DFT results

W-Ni compound WNi₂ [Cmcm, No. 63]
functional: LDA
formation energy per atom: -0.1 eV/atom

Na₂SrOsO₆ (sodium strontium osmium oxide) [Fm-3m, No. 225]
functional: r²SCAN
electron effective mass: 0.80 m_0

Ag₂Sr₂AsPO₈ [Amm2, No. 38], -1% uniaxial strain along [010]
functional: GGA-PBEsol
ΔE vs. the undeformed cell: 0.438 meV per atom
uniaxial stress (tension positive): -0.970 GPa

Nb-V-Al compound Nb₂V₃Al [R-3m, No. 166], -1.2% biaxial strain in the (11-20) plane
functional: HSE06
electronic density of states near the Fermi level (within about 0.2 eV): 0.767 states/eV per atom
ΔE vs. the undeformed cell: 3.070 meV per atom
average in-plane normal stress (+ tensile, − compressive): -3.138 GPa

Ga₄PAs₂Sb [Amm2, No. 38]
functional: HSE06
computed E_g: 0.5 eV

Mo6AlSn [Pm-3]
functional: GGA-PBEsol
bulk modulus K: 238 GPa

Pb₄SSe₂Te [P2/m, No. 10], -1.6% biaxial strain in the (001) plane
functional: PET-OMat-S (machine-learned potential)
remark: without LO-TO splitting
ω_max(Γ): 160 cm^-1

ReB3 [R-3m]
functional: HSE06
volume: 9 Å³ per atom

La2Co8AlGa [Immm]
functional: r²SCAN
electronic density of states near the Fermi level (within about 0.4 eV): 0.834 states/eV per atom
spin polarization near the Fermi level: -33.62 %
frequency of the highest optical mode at Γ in the computed cell: 294.2 cm^-1
maximum local spin moment: 1.807 μ_B
enthalpy of mixing ΔH_mix from the Cmmm end members LaCo₄Al and LaCo₄Ga: -0.300 meV per atom

CdZnSnO₄ (cadmium zinc tin oxide) [Imma, No. 74]
functional: GGA-PBEsol
remark: doubtful
hole effective mass m_h* harmonically averaged over directions: 1.871 m_0

Sc-Cd-Pt-In compound ScCdPt₂In₂ [P-4m2, No. 115]
functional: r2SCAN+SOC
volume: 22 Å³ per atom

FrAu₂CuSe₂ (francium gold copper selenide) [C2/m, No. 12], on the lattice of FrAu2CuS2
functional: GGA-PBEsol
minimum optical phonon frequency ω_min at the Γ point (imaginary modes negative): 38.71 cm^-1
relative permittivity ε_r (electronic contribution, averaged over directions): 6.959
polarization-averaged long-wavelength refractive index: 2.638

Rh₆SnSb (rhodium tin antimonide) [Fm-3m, No. 225]
functional: PET-OMat-S (machine-learned potential)
G_H: 87.96 GPa
Hill Young's modulus E_H: 228.9 GPa
C11: 275.1 GPa
C12: 150.0 GPa
C44: 110.5 GPa
Poisson's ratio (Hill): 0.301

Ta-Mo-Rh-Pt compound TaMoRhPt [Pmmm, No. 47]
functional: r²SCAN
remark: without LO-TO splitting
ω_max(Γ): 216 cm^-1

BeCd2ZnTe4 [R3m]
functional: r2SCAN+SOC
electron effective mass: 0.12 m_0

Sn4PbS2Se3 [Imm2], at 3 GPa
functional: HISS
volume: 25 Å³ per atom